{"formula": "PdBi2", "sg": "I4/mmm", "xc": "rev-vdW-DF2", "heat of formation [eV atom⁻¹]": -0.20}